- Si(100) 2×1 with both atoms of every dimer bearing one F, etch step (*Si)2(*SiF)Si• + Cl2(g) → (*Si)2(*SiF)SiCl + Cl(g) (the dangling bond taking Cl from Cl2), in-plane supercell area: 1.18 nm2: HSE06-D3(BJ)//r2SCAN+rVV10 (remark: not checked against measurements; without the halogen atom's spin-orbit coupling) adsorption energy before reaction (negative if bound) -0.33 eV
- low-cristobalite SiO2(101) surface with 4.9 F per 100 Å², etch step (*O)2SiF2 + CF4(g) → (*O)SiF3 + *OCF3 (CF4 breaking the Si-O back bond; once the site has reacted with 1 HF), lateral cell size: 1.63 nm²: HSE06-D3(BJ)//r2SCAN+rVV10 with a ωB97M-V cluster correction (remark: not checked against measurements) adsorption energy before reaction (negative if bound) -0.17 eV, reaction energy (from the separated reactants to the product) 0.65 eV